Simulation summary

MS-B86bl run on IrB3 (#187) finished: volume = 8 Å³ per atom
rVV10 run on MoTa2Se4Te2 (#156), -3.6% axial strain along [11-20] at fixed cross-section finished: mean nearest-neighbour distance = 2.657 Å, shortest center-to-vertex distance in the Ta coordination polyhedron = 2.616 Å, maximum distance from Ta to its first-shell neighbors = 2.643 Å
PET-OMAD-S (machine-learned potential) run on ordered Sr0.5Ca0.5O (#123), at p = 8 GPa (remark: without LO-TO splitting) finished: maximum zone-center phonon frequency (no LO-TO splitting) = 403 1/cm
DFT (LDA) run on ZrS3 (#11), -1.5% [010] uniaxial strain finished: strain-induced change in total energy = 2.287 meV/atom, applied uniaxial stress (σ > 0 for tension) = -2.338 GPa
DFT (LDA) run on Sc3Si (#194) finished: N(E) within ~0.2 eV of E_F = 1.576 states/eV per atom
hybrid DFT (HSE06) run on NiPt2Fe (#123), -2.25% axial strain along [001] at fixed cross-section (remark: doubtful: the result may have an error that comes from the set-up or the analysis) finished: lowest zone-center optical phonon frequency (negative if imaginary) = 114.6 1/cm
hybrid DFT (HSE06) run on CaSrC4N4S4 (#5) finished: calculated direct gap E_g,dir = 4.910 eV
hybrid DFT (HSE06) run on Sn3GeC2 (I-4m2) finished: volume = 20 Å³ per atom
SevenNet-0 (machine-learned potential) run on MnNi3Ga2 (P-3m1) finished: C44 = 22.21 GPa, ν_H = 0.399, polycrystalline P-wave velocity = 4.721 km s⁻¹, transverse elastic wave velocity in the polycrystal = 1.938 km s⁻¹, Debye characteristic temperature from elastic data = 283.3 K
DFT (PBEsol) run on V2CuAgO4 (#187) finished: volume = 11 Å³ per atom
rev-vdW-DF2 run on W2Mo2Te7Se (Pm) finished: E_f = -0.1 eV/atom
MS-B86bl run on Ga3AlN3As (#8) (remark: doubtful: it includes the strain energy of another functional's geometry) finished: E_f = -0.3 eV/atom